{"compound": "cubic NbIrCoCu", "space_group": "F-43m", "method": "PBEsol+SOC", "calculated band gap [eV]": 0.00}
{"compound": "monoclinic LuMnOTe2", "space_group": "C2/m", "method": "GGA-PBEsol", "remark": "doubtful", "lattice constant c [Å]": 9.292}
{"compound": "tetragonal LuFeSi", "space_group": "I4/mmm", "method": "r²SCAN", "remark": "doubtful: it relaxed to a cell whose proportions differ from the given one's by over 8%", "bulk modulus [GPa]": 110}
{"compound": "tetragonal PbSnS3", "space_group": "P4/mbm", "method": "GGA-PBEsol", "volume [Å³ per atom]": 23.3}
{"compound": "Co5Ru2", "space_group": "C2/m", "method": "SevenNet-0 (machine-learned potential)", "bulk modulus [GPa]": 217}
{"compound": "monoclinic C5H8Cl8V2O5", "space_group": "P21/c", "method": "rVV10", "bulk modulus [GPa]": 13}
{"compound": "PdPt2Sb2", "space_group": "R-3m", "method": "GGA-PBEsol", "lowest optical phonon at the zone centre (negative if imaginary) [cm⁻¹]": 75.60}
{"compound": "TaIr2Al5", "space_group": "I4/mmm", "method": "GGA-PBEsol", "elastic constant C33 [GPa]": 258.4, "elastic constant C44 [GPa]": 105.1, "Poisson's ratio (Hill average)": 0.246, "longitudinal speed of sound in a polycrystal [km/s]": 5.612, "transverse speed of sound in a polycrystal [km/s]": 3.258, "elastic Debye temperature [K]": 438.8}
{"compound": "cubic Sc2RuAu", "space_group": "Fm-3m", "method": "HSE", "calculated band gap [eV]": 0.00}
{"compound": "orthorhombic silver aluminum telluride", "space_group": "Pna21", "method": "MACE-MPA-0 (machine-learned potential)", "shear modulus (Hill average) [GPa]": 15.09, "Young's modulus (Hill average) [GPa]": 40.18, "Poisson's ratio (Hill average)": 0.331, "longitudinal speed of sound in a polycrystal [km/s]": 3.422, "transverse speed of sound in a polycrystal [km/s]": 1.720, "elastic Debye temperature [K]": 181.4}
{"compound": "zinc blende silicon carbide", "system": "(111) biaxial strain, ε = +1%", "method": "AM05", "hole mass (harmonic mean over directions) [m_e]": 0.513, "energy relative to the unstrained cell [meV/atom]": 3.564, "mean in-plane stress, positive in tension [GPa]": 5.692, "measured": "unstrained SiC (3C, F-43m): hole mass 0.45 m_e"}
{"compound": "triclinic C16H15", "space_group": "P-1", "system": "under 2 GPa", "method": "DD-RSH-CAM", "calculated band gap [eV]": 2.35}